We ran DFT (PBE) on TiHf$_3$Si$_2$C$_6$ (space group P31m) (remark: doubtful: it includes the strain energy of another functional's geometry) and found that its E$_{mix}$ (ref. HfSiC$_2$ and HfTiC$_2$, both P3m1) is 54.58 meV/atom.